{"formula": "bilayer of α-In2Se3-type In2Te3 (fourfold side down) on α-In2Se3-type In2Te3 (fourfold side up) in AcBbA BaAcB stacking", "case": "bottom-up stacking notation, uppercase anions", "xc": "r²SCAN+rVV10", "remark": "not checked against measurements", "vacuum-aligned VBM (top-side vacuum, at fractional distance 0.29 from Γ to M) [eV]": -5.791, "layer 1 contribution to the VBM (layers counted from the bottom) [%]": 50, "layer 2 contribution to the VBM (layers counted from the bottom) [%]": 50, "vacuum-aligned CBM at the Gamma point (top-side vacuum reference) [eV]": -4.985, "CBM weight on layer 1 from the bottom [%]": 50, "CBM weight on layer 2 from the bottom [%]": 50}